Simulation summary

ZrCu4Zn (space group #216), neutral vacancy on the Zr sublattice, supercell size: 24 atoms, reference: pure elements by PBEsol → formation energy 2.8 eV
ordered Cd0.75Zn0.25S (space group #160), neutral vacancy on the Cd sublattice (site 1 of 3), supercell size: 32 atoms, reference: pure elements by HSE06 (remark: doubtful: it includes the strain energy of another functional's geometry) → formation energy 4.8 eV
Pb4F7I (space group #63), neutral vacancy on the F sublattice (11-fold site), supercell size: 24 atoms, reference: pure elements by PBEsol → formation energy 4.9 eV
Hf3Zr3CN5 (space group #25), neutral vacancy on the N sublattice (site 4 of 5), supercell size: 24 atoms, reference: pure elements by PET-OMAD-S (machine-learned potential) → formation energy 3.4 eV
Nb5Pt3O (space group #193), neutral vacancy on the O sublattice, supercell size: 36 atoms, reference: pure elements by r2SCAN (remark: doubtful) → formation energy 4.5 eV
ordered Si1.5Ge0.5C (space group #115), neutral vacancy on the Ge sublattice, supercell size: 48 atoms, reference: pure elements by LDA (remark: doubtful: it includes the strain energy of another functional's geometry) → formation energy -0.9 eV
GeSi5 (space group #21), neutral vacancy on the Si sublattice (site 2 of 7), Si-rich environment, 48 atoms per supercell by HSE06 (remark: doubtful: it includes the strain energy of another functional's geometry) → formation energy 4.3 eV
HfNiGe2 (space group P4/nmm), neutral Ge interstitial, 32-atom cell, from the pure elements by MACE-MPA-0 (machine-learned potential) → formation energy 2.8 eV
Zn13Al2 (space group R-3m), neutral Zn vacancy (6-fold site), 30-atom cell, Al-rich by PBEsol → formation energy 0.7 eV
Rb2PdF3Br (space group #38), neutral vacancy on the Rb sublattice, supercell size: 28 atoms, reference: pure elements by r2SCAN+D3(BJ)-ATM → formation energy 4.9 eV
Pt12Pd3Ga (space group #123), neutral vacancy on the Pt sublattice (site 4 of 5), supercell size: 32 atoms, reference: pure elements by PET-MAD-S 1.6 (machine-learned potential) → formation energy 0.8 eV
LuF3 (space group #221), neutral H at an interstitial site, Lu-rich environment, 32 atoms per supercell by PET-OMat-S+D3(BJ) (machine-learned potential) → formation energy 2.1 eV
MgPb3S2Se2 (space group #25), neutral vacancy on the Pb sublattice (site 1 of 3), supercell size: 32 atoms, reference: pure elements by PBEsol → formation energy 2.0 eV
PtNi2Ag3O6 (space group #12), neutral vacancy on the O sublattice (site 1 of 2), supercell size: 36 atoms, reference: pure elements by PBEsol → formation energy 2.2 eV
NiCu15 (space group #187), neutral vacancy on the Cu sublattice (site 2 of 5), Cu-rich environment, 48 atoms per supercell by PET-OMAD-S (machine-learned potential) → formation energy 1.2 eV
Ba2RuAlO6 (space group #166), neutral vacancy on the O sublattice (site 2 of 2), supercell size: 40 atoms, reference: pure elements by HSE06 (remark: not the ground state; doubtful: it includes the strain energy of another functional's geometry) → formation energy 3.1 eV